non-crystalline aluminum hafnium oxynitride (Al0.53Hf0.47O0.832N0.602)
functional: r2SCAN+rVV10
remark: a learned potential made the glass
minimum thermal conductivity κ_min at 300 K from the Cahill model: 1.1 W m-1 K-1
Cahill-Pohl minimum thermal conductivity at high temperature: 1.3 W m-1 K-1
longitudinal acoustic (LA) sound velocity v_LA: 5.81 km s⁻¹
transverse sound speed c_T: 3.09 km s⁻¹